First-principles data

Sn4Si4C5Ge3 [P1]
functional: DFT-r2SCAN
unit cell dimension a: 3.595 angstrom
length of lattice vector b: 6.397 angstrom
c lattice constant: 12.16 angstrom

Y3InO6 [R-3], Ti substituting for Y, 1 in 12
functional: AK13
total spin magnetic moment of the cell: 0.999 μB
maximum site-projected spin moment: 0.940 μB